Simulation summary

r2SCAN run on NbMoGe2Si2 (F222) finished: energy of formation = -0.25 eV per atom